Simulation summary

Within r²SCAN, monoclinic BaSn2F6 (space group C2/c) is found to have a conduction-band Fröhlich electron–phonon coupling constant of 6.56, a hole polaron coupling constant (Froehlich alpha) of 12.5 and an average LO phonon energy of 30 meV. Within r²SCAN+rVV10 and r²SCAN, cubic ordered GaSb0.25As0.75 (space group P-43m) is found to have a conduction-band Fröhlich electron–phonon coupling constant of 0.039, an electron polaron stabilization energy of 1.3 meV, a polaron effective mass m*p (electron) of 0.042 m₀, a hole polaron coupling constant (Froehlich alpha) of 0.108, a hole polaron stabilization energy of 3.6 meV and a polaron-renormalized hole effective mass of 0.36 m₀.